[DFT-r2SCAN] orthorhombic UMoC2 (#62): size of the spin moment per uranium atom with spin-orbit interaction included = 0.75 Bohr magnetons
[DFT-r2SCAN] orthorhombic AgTa3O8 (#72): me* = 1.10 mₑ